Calculated properties

## substitutional gallium (Ga_In) with additional hydrogen near the a-HfO$_2$/a-In$_2$O$_3$ heterointerface, 3.1 Å into the a-In$_2$O$_3$ from interface 1
HSE06 results
remark: one site in one model; shallow levels aren't counted
q(E$_F$ = E$_{VBM}$), a-In$_2$O$_3$: 3 e
charge state of lowest formation energy at the conduction band minimum of amorphous In$_2$O$_3$: 1 e